DFT results

r²SCAN with semicore states gives the 24 Zn atoms in melt-quenched amorphous InGaZnO4 (quench rate 3 K/ps) (defect-free, quenched sample 5) (remark: such values missed their lab check; a learned potential made the glass) a mean absolute ⁶⁷Zn quadrupolar coupling constant C_Q over all sites of 22.6 MHz, a site-averaged magnitude of the ⁶⁷Zn NMR quadrupolar coupling C_Q (15 sites with 4 O in the first coordination shell) of 23.8 MHz and a site-averaged magnitude of the ⁶⁷Zn NMR quadrupolar coupling C_Q (9 sites with 5 O in the first coordination shell) of 20.5 MHz.